Simulation summary

a-GeS2, one HF molecule by transition-state theory on r2SCAN on r2SCAN+rVV10 geometries (remark: not checked against measurements; a learned potential made the glass; may hold only below about 10^4 Pa; uncertain by an order of magnitude or more; a real film may be far more permeable) -> log10 permeability in mol/(m s Pa) at 25 °C (dilute-gas limit, median of 5 cells) -15.9